DFT results

Compound & System & Functional & Remark & Adsorption energy (negative if bound) [eV] \\
\hline
BCl3 adsorbed on an amorphous Si3N4 surface carrying 4.3 NH2 and 4.3 NH groups per nm² & molecular adsorbate, areal density 0.86 nm⁻² & r2SCAN+rVV10 & not checked against measurements; one small patch, and a learned potential made the glass; the surface is metastable, as it has a lower form & -1.78 \\